Task: estimate the r²SCAN+SOC result for Ba3Sn2BiO9 (P-3m1).
Answer: D(E) averaged from about 0.4 eV below to about 0.4 eV above E_F 0.086 states/eV per atom

Task: estimate the DFT-HSE06 result for the (100) face of tetragonal Sc5Sb4S (I4/mmm) (4.0 Å film) (remark: doubtful: it includes the strain energy of another functional's geometry).
Answer: surface energy per unit area 0.87 J/m2

Task: estimate the DFT-HSE06 result for the (11-20) face of rhombohedral GaAl4AsSb4 (R3m) (6.4 Å film).
Answer: computed band gap 0.64 eV

Task: estimate the r²SCAN+D3(BJ)-ATM result for an In atom occupying a Sn lattice site in tetragonal Ag2CuSnS4 (I-4) (1 in 4).
Answer: D(E) averaged from about 0.4 eV below to about 0.4 eV above E_F 0.578 states/eV per atom